Calculated properties

We ran HSE06 on a technetium substitutional on titanium in rutile (titanium(IV) oxide) (charge 0, spin 3/2, about D2h symmetry, nucleus: Ti with 6 O at 1.93 to 2.00 Å, 2.98 Å from the atom with the most spin, mean of 2 alike) (remark: hardly checked against measurements for such a metal) and found that its ⁴⁷Ti principal hyperfine coupling constant (smallest in magnitude) is -2.11 MHz, its intermediate-magnitude principal value of the ⁴⁷Ti hyperfine tensor is -2.40 MHz, its principal value of A(⁴⁷Ti) with the largest magnitude is -2.79 MHz and its core spin-polarisation contribution to the ⁴⁷Ti Fermi contact term is 0.15 MHz.